Computed values

[RPA+rSE@PBEsol//r²SCAN+rVV10] aniline adsorbed on α-cristobalite SiO2(101) with 4.9 Si-CH3 per nm², coverage 0.61 × 10¹⁴ cm⁻², molecular state (remark: not checked against measurements): adsorption energy, negative when adsorption is favourable = -0.51 eV
[PBEsol on rescaled r²SCAN geometries] tetragonal copper dialuminide (space group I4/mcm, no. 140), substrate-free layer, 1.84 nm thick, parallel to the (110) plane, 17-layer slab, Al-terminated on both sides, outermost Al–Al interlayer spacing 1.35 Å before relaxation: DOS at EF = 0.360 states/(eV atom)
[transition-state theory on r²SCAN+rVV10] H/Si(100)-(2×1) at one H per dimer atom, reaction Mo(MeCp)(CO)2(NO) → Mo(MeCp)(CO)(NO)* + CO (Mo(MeCp)(CO)2(NO) = dicarbonyl(methylcyclopentadienyl)(nitrosyl)molybdenum), 1.18 nm² periodic slab, gas held at 10 Pa (remark: this method missed its lab check on sticking probabilities): Arrhenius activation energy of the reaction from the adsorbed state at 250 °C = 1.46 eV, log10(ν / s⁻¹) of the reaction out of the adsorbed state at 250 °C = 12.7, log10 of the first-order rate constant for reaction of the adsorbed species, in s⁻¹, at 250 °C = -1.4, log10(k_−1/s⁻¹) for the reverse step at 250 °C = 4.6, log10 of the reaction probability at 250 °C = -14.7
[ωB97M-V//ωB97X-D3(BJ)] gas-phase ion-pair formation e⁻ + SiMe3(OEt) → SiMe3⁺ + OEt⁻ + e⁻ (remark: not checked against measurements): 0 K thermochemical threshold energy = 9.56 eV
[rev-vdW-DF2] clean molybdenum (110) surface, ordered monolayer of the amine C10H6F17N (R-NH2 → RNH2*, R = 1H,1H,2H,2H-perfluorodecyl), grafting density 2.86 molecules/nm², 1 per simulation cell (remark: this kind of calculation missed its lab check; such changes were mostly too negative): ΔWF upon coating = -1.17 eV
[r²SCAN] the Ru vacancy on hcp Ru(10-11), ideal cut, lowest-energy termination (remark: this method missed its lab check on pure metals' adatoms; may include the magnetism of the slab's underside; uses lower magnetic states in which it wasn't relaxed): Em (∥ [010]) = 1.04 eV, Q (E_form + E_mig, diffusion ∥ [010]) = 2.30 eV, migration barrier perpendicular to [010] = 1.40 eV, total diffusion barrier perpendicular to [010] (formation energy plus migration barrier) = 2.65 eV
[ωB97X-D3(BJ)] activated complex in the gas-phase protolytic reaction between Rh(CH2CHCH2)3 and CH3OH that yields Rh(CH2CHCH2)2(CH3O) and CH3CHCH2, along the singlet reaction coordinate: unsigned imaginary frequency νi = 1296 cm-1, sum of Hirshfeld charges on the atoms of the first reactant = 0.11 e
[r²SCAN] amorphous InGaZnO4, O atom (bonded to 1 In and 2 Ga; 3.13 Å from the defect) at interstitial H (charge +1; as a hydroxyl; nearest metals Ga at 2.4 Å, Zn at 2.5 Å, In at 2.7 Å, Ga at 2.8 Å and In at 3.1 Å) (remark: not checked against measurements; a learned potential made the glass; without the cell's charged background, about 0.2 eV higher per unit of positive charge; with the core hole its sign may differ): initial-state oxygen 1s core-electron binding energy minus its mean value in the film without defects = 0.46 eV, initial-state contribution to the O 1s binding energy shift, referenced to the same atom with no defect present = 0.04 eV